Computed values

compound, symmetry, theory, result
WFePt2, P4/mmm, MACE-MPA-0 (machine-learned potential), "elastic stiffness coefficient c44 143.7 GPa; ν_H 0.291; longitudinal wave velocity of the polycrystalline aggregate 4.946 km/s; speed of sound (shear waves, polycrystal) 2.684 km/s; Debye temperature from elastic wave velocities 363.2 K"
Au3Ag5, I-4m2, SevenNet-0 (machine-learned potential), "elastic stiffness coefficient c44 14.04 GPa; ν_H 0.439; longitudinal wave velocity of the polycrystalline aggregate 3.019 km/s; speed of sound (shear waves, polycrystal) 0.995 km/s; Debye temperature from elastic wave velocities 128.4 K"
LaIrZn, P-62m, PET-OMat-S (machine-learned potential), "elastic stiffness coefficient c44 41.70 GPa; ν_H 0.347; longitudinal wave velocity of the polycrystalline aggregate 3.595 km/s; speed of sound (shear waves, polycrystal) 1.738 km/s; Debye temperature from elastic wave velocities 210.1 K"
PtAl4Si, R-3m, MACE-MPA-0 (machine-learned potential), "elastic stiffness coefficient c44 36.76 GPa; ν_H 0.334; longitudinal wave velocity of the polycrystalline aggregate 5.220 km/s; speed of sound (shear waves, polycrystal) 2.606 km/s; Debye temperature from elastic wave velocities 335.1 K"
Sc5MnCu4, P4/mmm, MACE-MPA-0 (machine-learned potential), "elastic stiffness coefficient c44 42.54 GPa; ν_H 0.252; longitudinal wave velocity of the polycrystalline aggregate 4.835 km/s; speed of sound (shear waves, polycrystal) 2.783 km/s; Debye temperature from elastic wave velocities 355.2 K"
PtNi4Cu4, I4/mmm, MACE-MPA-0 (machine-learned potential), "elastic stiffness coefficient c44 105.9 GPa; ν_H 0.323; longitudinal wave velocity of the polycrystalline aggregate 4.946 km/s; speed of sound (shear waves, polycrystal) 2.531 km/s; Debye temperature from elastic wave velocities 369.1 K"
Nb2Mo2AlC3, P6_3/mmc, SevenNet-l3i5 (machine-learned potential), elastic stiffness coefficient c44 115.1 GPa; ν_H 0.293
Cd3Zn2SSe4, R3m, Stillinger-Weber (force field), "elastic stiffness coefficient c44 26.53 GPa; ν_H 0.276; longitudinal wave velocity of the polycrystalline aggregate 4.361 km/s; speed of sound (shear waves, polycrystal) 2.427 km/s; Debye temperature from elastic wave velocities 275.1 K"